Within r²SCAN, ScPd5Te (space group P4/mmm) is found to have a cell volume per atom of 17.4 Å3/atom.
Ca2NbWO6 (space group P21/c, #14) was studied in r²SCAN+U, where its electron DOS mass mde equals 1.8 mₑ, its effective density of states in the conduction band at 300 K equals 6.1e+19 per cm³, its gap to the next-higher conduction band in the same spin channel equals 0.27 eV, its effective mass (holes) equals 3.6 mₑ, its mh* (DOS) equals 5.0 mₑ and its 300 K effective density of valence-band states NV equals 2.8e+20 per cm³.